Calculated properties

We ran DD-PBE0 on HSE06 geometries on a vacancy of Al in alpha-Al2O3 [R-3c] (charge -2, spin 1/2, about C1 symmetry, nucleus: O with 3 Al at 1.87 to 1.99 Å, with the most spin) and found that its isotropic hyperfine interaction with the oxygen-17 nucleus is -59.9 MHz, its electron–nuclear dipolar coupling constant T for ¹⁷O (A∥ = A_iso + 2T) is -129 MHz, its electric quadrupole interaction constant eQV_zz/h of O-17 is -13.9 MHz and its Voronoi atomic spin population ρ is 0.841 electrons.

We ran r2SCAN on HSE06 geometries on Mn replacing Hf (Mn_Hf) in monoclinic HfO2 (charge +1, spin 2, about C1 symmetry, nucleus: O with 1 Mn at 1.93 Å and 2 Hf at 2.14 to 2.24 Å, 1.93 Å from the atom with the most spin) (remark: the ground state is unsure; in a test radical the isotropic part was over 25% off the all-electron value) and found that its isotropic hyperfine interaction with the oxygen-17 nucleus is -3.27 MHz and its electron–nuclear dipolar coupling constant T for ¹⁷O (A∥ = A_iso + 2T) is 4.07 MHz.

When Ag replacing Si (Ag_Si) in α-quartz SiO2 [P3221, trigonal] (charge 0, spin 1/2, about C2 symmetry, nucleus: O with 1 Si at 1.65 Å and 1 Ag at 2.05 Å, with the most spin, mean of 2 alike) is calculated with DD-PBE0 on HSE06 geometries (remark: HSE06, which gave the structure, may spread the hole too far), the isotropic hyperfine interaction with the oxygen-17 nucleus is -5.58 MHz, the electron–nuclear dipolar coupling constant T for ¹⁷O (A∥ = A_iso + 2T) is -93.1 MHz, the electric quadrupole interaction constant eQV_zz/h of O-17 is -13.0 MHz and the Voronoi atomic spin population ρ is 0.572 electrons.

We ran HSE06 on Ge replacing Hf (Ge_Hf) in ZrHfO4 [Pc, monoclinic] (polar orthorhombic phase, Hf and Zr in alternate (001) planes, charge +1, spin 1/2, about C1 symmetry, nucleus: O with 1 Ge at 1.89 Å, 1 Zr at 2.39 Å and 1 Hf at 2.60 Å, with the most spin) and found that its isotropic hyperfine interaction with the oxygen-17 nucleus is -45.2 MHz, its electron–nuclear dipolar coupling constant T for ¹⁷O (A∥ = A_iso + 2T) is -109 MHz, its electric quadrupole interaction constant eQV_zz/h of O-17 is -10.4 MHz, its nuclear quadrupole coupling asymmetry η is 0.84, its Voronoi atomic spin population ρ is 0.698 electrons and its PAW-sphere s spin population of the atom is 0.011 electrons.

When Cl on O's site in monoclinic ZrO2 [P21/c] (charge +2, spin 1/2, on the O site with 3 Zr at a mean 2.09 Å, about C1 symmetry, nucleus: O with 3 Zr at 2.06 to 2.15 Å, 2.66 Å from the atom with the most spin) is calculated with PBEsol on HSE06 geometries (remark: this charge is never the stable one), the isotropic hyperfine interaction with the oxygen-17 nucleus is -3.76 MHz, the electron–nuclear dipolar coupling constant T for ¹⁷O (A∥ = A_iso + 2T) is -9.16 MHz, the electric quadrupole interaction constant eQV_zz/h of O-17 is 0.78 MHz and the Voronoi atomic spin population ρ is 0.058 electrons.

We ran HSE06 on the N–vacancy complex (N_O–V_O) in sinoite (Si2N2O) (charge 0, spin 1/2, about Cs symmetry, nucleus: O with 2 Si at 1.63 Å, 5.17 Å from the atom with the most spin, mean of 2 alike) and found that its isotropic hyperfine interaction with the oxygen-17 nucleus is -2.40 MHz, its electron–nuclear dipolar coupling constant T for ¹⁷O (A∥ = A_iso + 2T) is -0.41 MHz, its electric quadrupole interaction constant eQV_zz/h of O-17 is -5.48 MHz, its nuclear quadrupole coupling asymmetry η is 0.06, its Voronoi atomic spin population ρ is 0.002 electrons and its p-projected spin magnetization within the atom's PAW sphere is 0.002 electrons.

When Ca replacing In (Ca_In) in bixbyite In2O3 (charge +1, spin 1, on the In site with 6 O at a mean 2.18 Å, about Ci symmetry, nucleus: O with 4 In at 2.12 to 2.25 Å, 2.73 Å from the atom with the most spin, mean of 2 alike) is calculated with HSE06 (remark: a lower, rearranged state exists), the isotropic hyperfine interaction with the oxygen-17 nucleus is -3.47 MHz, the electron–nuclear dipolar coupling constant T for ¹⁷O (A∥ = A_iso + 2T) is -7.39 MHz, the electric quadrupole interaction constant eQV_zz/h of O-17 is -2.52 MHz, the nuclear quadrupole coupling asymmetry η is 0.21, the Voronoi atomic spin population ρ is 0.083 electrons and the PAW-sphere s spin population of the atom is 0.002 electrons.

When the Al–vacancy complex (Al_Ti–V_O) in rutile TiO2 [P42/mnm, tetragonal] (charge 0, spin 1/2, about C1 symmetry, nucleus: O with 3 Ti at 1.87 to 2.01 Å, 2.01 Å from the atom with the most spin) is calculated with PBEsol on HSE06 geometries, the isotropic hyperfine interaction with the oxygen-17 nucleus is 4.45 MHz, the electron–nuclear dipolar coupling constant T for ¹⁷O (A∥ = A_iso + 2T) is -2.63 MHz, the electric quadrupole interaction constant eQV_zz/h of O-17 is 0.82 MHz and the Voronoi atomic spin population ρ is 0.018 electrons.

When N on O's site in rutile GeO2 [P42/mnm] (charge +2, spin 1/2, about C1 symmetry, nucleus: O with 3 Ge at 1.89 to 1.92 Å, 2.34 Å from the atom with the most spin) is calculated with HSE06 (remark: this charge is never the stable one), the isotropic hyperfine interaction with the oxygen-17 nucleus is -11.9 MHz, the electron–nuclear dipolar coupling constant T for ¹⁷O (A∥ = A_iso + 2T) is -14.9 MHz, the electric quadrupole interaction constant eQV_zz/h of O-17 is 7.48 MHz, the nuclear quadrupole coupling asymmetry η is 0.27, the Voronoi atomic spin population ρ is 0.079 electrons and the PAW-sphere s spin population of the atom is 0.002 electrons.

We ran PBEsol on HSE06 geometries on In on Zn's site next to a vacancy of Zn in wurtzite ZnO [P63mc] (charge 0, spin 1/2, about C1 symmetry, nucleus: O with 4 Zn at 1.96 to 1.99 Å, 3.01 Å from the atom with the most spin) and found that its isotropic hyperfine interaction with the oxygen-17 nucleus is -1.40 MHz, its electron–nuclear dipolar coupling constant T for ¹⁷O (A∥ = A_iso + 2T) is -6.76 MHz, its electric quadrupole interaction constant eQV_zz/h of O-17 is -0.53 MHz and its Voronoi atomic spin population ρ is 0.040 electrons.

We ran HSE06 on the W–vacancy complex (W_In–V_In) in ZnGaInO4 [P2/m, monoclinic] (Ga and Zn ordered in rows, charge +2, spin 1, on the In site with 6 O at a mean 2.19 Å and the In site with 6 O at a mean 2.19 Å, about C2 symmetry, nucleus: O with 2 Ga at 1.87 to 2.20 Å and 2 Zn at 1.97 Å, 2.94 Å from the atom with the most spin, mean of 2 alike) and found that its isotropic hyperfine interaction with the oxygen-17 nucleus is -1.84 MHz, its electron–nuclear dipolar coupling constant T for ¹⁷O (A∥ = A_iso + 2T) is -2.31 MHz, its Voronoi atomic spin population ρ is 0.023 electrons, its PAW-sphere s spin population of the atom is 0.001 electrons and its p-projected spin magnetization within the atom's PAW sphere is 0.022 electrons.

When the C–N complex (C_O–N_O) in monoclinic Ga2O3 (charge 0, spin 1/2, on the O site with 3 Ga at a mean 1.87 Å and the O site with 3 Ga at a mean 1.87 Å, about Cs symmetry, nucleus: O with 3 Ga at 1.84 to 1.96 Å, 3.11 Å from the atom with the most spin, mean of 2 alike) is calculated with r2SCAN on HSE06 geometries (remark: this charge is never the stable one; in a test radical the isotropic part was over 25% off the all-electron value), the isotropic hyperfine interaction with the oxygen-17 nucleus is -18.0 MHz and the electron–nuclear dipolar coupling constant T for ¹⁷O (A∥ = A_iso + 2T) is -5.58 MHz.